Simulation summary

formula  symmetry  case  theory  result
MoCu5  #8  -  GGA-PBE  DOS within ~0.2 eV of E_F 0.573 states/eV per atom
WMoGeSi3  P4mm  +3.6% biaxial strain in the (001) plane  GGA-PBE  out-of-plane strain ε_⊥ for the (001) orientation -1.211 %
Si6GeSn5  #156  -  HSE06 hybrid DFT  calculated E_gap 0.0 eV
InAlSn2O6  #146  -  MACE-MPA-0 (machine-learned potential)  K_0 139 GPa
HfSnO4  #59  -  GGA-PBE  V/N 12 A^3/atom
cubic CsSnBr3  -  -  PBEsol0  calculated E_gap 2.0 eV
HfPbSi2O8  #47  -  revPBE  calculated E_g (direct) 0.199 eV
Cd4S2SeTe  #8  biaxial ε_∥ = -1%, (001) plane  GGA-PBEsol  V/N 27 A^3/atom
BiFeS3  #160  -  GGA-PBEsol  DOS within ~0.2 eV of E_F 0.725 states/eV per atom; spin polarization P close to the Fermi level -55.03 %; maximum site-projected spin moment 2.266 Bohr magnetons
PdAuSn8  #21  biaxial ε_∥ = +1.5%, (100) plane  r2SCAN meta-GGA  average of the two in-plane principal stresses (tension taken as positive) 1.287 GPa
HfZrSn2S8  #12  uniaxial strain ε = +0.5% along [010]  GGA-PBE  average electron effective mass 0.19 m0
T2-phase NaNbO3  -  +1% (100) biaxial strain, out-of-plane dimension fixed  GGA-PBEsol  average electron effective mass 0.40 m0
CaMgS2  #166  -  GGA-PBEsol  elastic stiffness c33 125.3 GPa; elastic stiffness c44 47.47 GPa; Voigt-Reuss-Hill Poisson ratio ν_VRH 0.239; polycrystalline longitudinal elastic wave velocity v_l 6.893 km s⁻¹; v_t (polycrystal) 4.039 km s⁻¹; elastic Debye temperature θ_D 492.9 K
ZnCdIn4Se8  C2  +1% uniaxial strain along [001]  DFT-LDA  average electron effective mass 0.10 m0
ordered Zr0.25Ti0.75O2  #8  external pressure of 5 GPa  GGA-PBE  longest O bond length in the first coordination shell 2.166 Å; relative volume change -2.801 %
TiMo3CN3  #156  -  GGA-PBEsol  V/N 10 A^3/atom
InGaAl2N4  Pm  -  PET-OMat-S (machine-learned potential)  V/N 12 A^3/atom
ordered Hf0.4Zr0.6S2  -  ultrathin sheet  GGA-PBE  minimum optical phonon frequency ω_min at the Γ point (imaginary modes negative) 26.47 cm^-1
Ga2Al2PN3  #38  Ama2-type ordering  GGA-PBE  V/N 13 A^3/atom
Re3Co5  #25  biaxial ε_∥ = -1.2%, (010) plane  GGA-PBEsol  V/N 12 A^3/atom
AgCu4NiSn2  #6  -  r2SCAN meta-GGA  E_form 0.0 eV atom⁻¹
MgCo2O4  #59  biaxial ε_∥ = -2.4%, (100) plane  r2SCAN+rVV10  strain energy per atom 13.72 meV/atom; average of the two in-plane principal stresses (tension taken as positive) -10.06 GPa
HfZrTiSe6  -  sheet, +1.5% biaxial strain in its plane  GGA-PBEsol  E_vac − E_VBM 5.4 eV
LiCdP  #216  in the LiZnP lattice  GGA-PBEsol  minimum optical phonon frequency ω_min at the Γ point (imaginary modes negative) 286.9 cm^-1; average ε_∞ 9.925; isotropically averaged refractive index n(λ → ∞) 3.150; birefringence (n_e − n_o) 0.000